GaP [F-43m], Be on Ga's site at the perfect screw dislocation, Burgers vector 1/2⟨110⟩, line along ⟨110⟩, core structure: glide set, reconstructed with a double period, one defect per 15.4 Å of line by r2SCAN => distance from Be to its nearest atom (at the core, charge -1) 2.14 Å, Löwdin charge of Be (at the core, charge -1) 1.38 e, distance of its best site from the core's centre (charge -1) 2.7 Å, excess Voronoi volume of its best site in the clean core (charge -1) -0.3 %
cubic Cu [Fm-3m], Cu-site Be at the energy barrier top for 1/2[1-10] shear on (110) by r2SCAN => distance from Be to its nearest atom (on the site nearest the fault plane) 2.224 Å, Bader charge of Be (far from the fault) 1.27 e, distance from Be to its nearest atom (far from the fault) 2.489 Å, relaxation volume (far from the fault) -2.8 Å³